Simulation summary

GGA-PBE gives tetragonal KCuMnS2 (space group I-4m2, No. 119) a highest spin magnetic moment among all atomic sites of 3.961 μB.

PBE+U gives rhombohedral SrCo2Ti2O8 (space group R-3, No. 148) a highest spin magnetic moment among all atomic sites of 0.000 μB.